Simulation summary

scheelite-type LuVO4 (I41/a), Y substituting for Lu, 1 in 4
functional: SG4
computed widest DOS gap near the Fermi level E_F: 2.575 eV
computed gap between the highest occupied and lowest unoccupied levels: 2.575 eV
experiment: undoped LuVO4 (I41/amd): band gap = 3.8 eV (single crystal)

beta-tungsten diphosphide, substitutional Cu impurity at the W site (Cu_W), substituted fraction x = 1/12
functional: r²SCAN
average DOS within approximately ±0.4 eV of the Fermi level: 0.194 states/eV per atom

Mg3IrZn8 (#156)
functional: HSE
average DOS within approximately ±0.4 eV of the Fermi level: 0.229 states/eV per atom

Ti4Al3 (P63/m), (0001) surface, 4.5 Å film
functional: GGA-PBEsol
vacuum work function: 4.4 eV

ZrSiO4 (zirconium orthosilicate) (#141)
functional: DFT-LDA
computed widest DOS gap near the Fermi level E_F: 4.596 eV
computed gap between the highest occupied and lowest unoccupied levels: 4.596 eV
experiment: band gap = 6.5 eV (body-centred tetragonal, approximate)

Sc4Ge2O (#139), (100) face, 8.3 Å thin film
functional: MACE-MPA-0 (machine-learned potential)
surface energy γ: 1.1 J m-2

Pt5Pd2Zn (#12), neutral Pt-site vacancy (V_Pt) (next to 4 Pd, 6 Pt and 2 Zn), 32-atom supercell
functional: HSE
average DOS within approximately ±0.4 eV of the Fermi level: 0.711 states/eV per atom

InGaO3 II, substitutional Re impurity at the Ga site (Re_Ga), 12.5% Re doping
functional: revM06
computed widest DOS gap near the Fermi level E_F: 1.810 eV
experiment: undoped InGaO3 (β-Ga2O3 type, C2/m): band gap = 3.3 eV (approximate)

NbSn2 (#139), (100) face, 5.4 Å thin film
functional: HSE
vacuum work function: 4.4 eV

Cu15In4 (#123)
functional: rVV10
average DOS within approximately ±0.4 eV of the Fermi level: 0.312 states/eV per atom

Fe8Ni (I4/mmm)
functional: GGA-PBEsol
elastic stiffness constant C13: 154.5 GPa
elastic stiffness constant C33: 248.4 GPa
elastic stiffness constant C44: 115.3 GPa
largest on-site spin moment: 2.473 Bohr magnetons
ν_VRH: 0.304
isotropic aggregate V_P: 5.922 km/s

BaAu2BiSb (#129), (100) face, 4.9 Å thin film
functional: r²SCAN+rVV10
average DOS within approximately ±0.2 eV of the Fermi level: 0.260 states/eV per atom

ThSi2-type YSi2 (I41/amd), Sb substituting for Si, 1 in 36
functional: SevenNet-l3i5 (machine-learned potential)
substitution energy: 0.4 eV

Ca2CuO3 (dicalcium cuprate) (#71), substitutional Zr impurity at the Cu site (Zr_Cu), 20% Zr doping
functional: r²SCAN
lattice parameter a: 3.248 Å
lattice parameter b: 3.832 Å
lattice constant c: 12.43 Å
mean dopant-site bond length (CN = 4): 2.011 Å
ΔV/V (per-atom volumes): 4.066 %

SnPS3, substitutional Tl impurity at the Sn site (Tl_Sn) in a sheet, 25% Tl doping
functional: HSE
remark: doubtful
ionization potential (IP): 5.8 eV

VNi3Se4 (P-43m), Mn substituting for V, 1 in 4
functional: PET-OMat-S (machine-learned potential)
substitution energy: 1.0 eV